formula; space group; case; functional; result
Mg4Zn2S4TeSe; Cm; -; vdW-DF2; formation energy per atom -1.37 eV per atom
intermetallic Fe5Co; P4/mmm; neutral Fe vacancy defect (Vac_Fe) (site 1 of 3), 24-atom cell; SCAN+rVV10; "average DOS within approximately ±0.4 eV of the Fermi level 0.567 states/eV per atom; spin polarisation of the electronic states near the Fermi level -38.24 %; total spin magnetic moment of the cell 57.3 μB; max. atomic spin moment ms 2.808 μB"